DFT results

compound & case & theory & remark & mixing energy relative to isostructural MgSn$_5$O$_6$ and MgGe$_5$O$_6$ sheets [meV atom⁻¹] \\
\hline
MgSn$_2$Ge$_3$O$_6$ & two-dimensional structure & PBEsol & doubtful: the cell and its end members may not have kept one structure & 2.728 \\